At the DFT (PBE) level, Fe$_5$B$_2$P (space group No. 140) shows a theoretical energy band gap of 0.00 eV.
At the vdW-DF3-opt2 level, SrI$_2$ (space group No. 62) shows a magnetic moment of 0.00 Bohr magnetons per atom.